Computed values

SrInGe in Pnma
functional: r²SCAN
number of 5s electrons per indium atom in filled states: 1.3
In 5s-band center vs. E<sub>F</sub> (occupied states): -5.51 eV
number of 5p electrons per indium atom in filled states: 2.1
In 5p-band center vs. E<sub>F</sub> (occupied states): -3.38 eV
number of 4s electrons per germanium atom in filled states: 1.5
Ge 4s-band center vs. E<sub>F</sub> (occupied states): -8.29 eV

LaAu9Zn3 in C2/m
functional: r²SCAN
number of 5d electrons per lanthanum atom in filled states: 2.3
La 5d-band center vs. E<sub>F</sub> (occupied states): -3.36 eV
number of 4f electrons per lanthanum atom in filled states: 0.2
La 4f-band center vs. E<sub>F</sub> (occupied states): -2.64 eV
number of 5d electrons per gold atom in filled states: 9.7
Au 5d-band center vs. E<sub>F</sub> (occupied states): -4.67 eV

Ti<sub>2</sub>Pd<sub>9</sub>Ge in P4/mmm
functional: r²SCAN
number of 3d electrons per titanium atom in filled states: 2.6
Ti 3d-band center vs. E<sub>F</sub> (occupied states): -2.82 eV
number of 4d electrons per palladium atom in filled states: 9.3
Pd 4d-band center vs. E<sub>F</sub> (occupied states): -3.34 eV
number of 4s electrons per germanium atom in filled states: 1.5
Ge 4s-band center vs. E<sub>F</sub> (occupied states): -8.82 eV

C<sub>12</sub>H<sub>2</sub>AgCl<sub>2</sub>N<sub>4</sub> in P2/c
functional: r2SCAN+rVV10
number of 4d electrons per silver atom in filled states: 9.8
Ag 4d-band center vs. E<sub>F</sub> (occupied states): -2.22 eV
number of 2p electrons per carbon atom in filled states: 2.5
C 2p-band center vs. E<sub>F</sub> (occupied states): -6.09 eV
number of 2p electrons per nitrogen atom in filled states: 3.6
N 2p-band center vs. E<sub>F</sub> (occupied states): -4.88 eV

ZrCoAl<sub>3</sub> in Pnma
functional: r²SCAN
number of 4d electrons per zirconium atom in filled states: 3.1
Zr 4d-band center vs. E<sub>F</sub> (occupied states): -1.84 eV
number of 3d electrons per cobalt atom in filled states: 8.1
Co 3d-band center vs. E<sub>F</sub> (occupied states): -1.70 eV
number of 3p electrons per aluminum atom in filled states: 2.2
Al 3p-band center vs. E<sub>F</sub> (occupied states): -3.36 eV

Y<sub>5</sub>GaAl<sub>4</sub> in P4/mmm
functional: r²SCAN
number of 4d electrons per yttrium atom in filled states: 2.2
Y 4d-band center vs. E<sub>F</sub> (occupied states): -2.19 eV
number of 4s electrons per gallium atom in filled states: 1.2
Ga 4s-band center vs. E<sub>F</sub> (occupied states): -6.55 eV
number of 4p electrons per gallium atom in filled states: 2.2
Ga 4p-band center vs. E<sub>F</sub> (occupied states): -2.22 eV

TlIn<sub>3</sub>S<sub>5</sub> in C2/m
functional: r²SCAN
number of 6s electrons per thallium atom in filled states: 1.9
occupied Tl 6s band center relative to the valence band maximum: -3.98 eV
number of 6p electrons per thallium atom in filled states: 0.8
number of 5s electrons per indium atom in filled states: 0.9
occupied In 5s band center relative to the valence band maximum: -5.65 eV
number of 5p electrons per indium atom in filled states: 1.5

Ba<sub>5</sub>Er<sub>2</sub>Al<sub>2</sub>ZrO<sub>13</sub> in P6<sub>3</sub>/mmc
functional: r²SCAN
number of 4d electrons per zirconium atom in filled states: 1.9
occupied Zr 4d band center relative to the valence band maximum: -2.44 eV
number of 2p electrons per oxygen atom in filled states: 5.2
occupied O 2p band center relative to the valence band maximum: -1.57 eV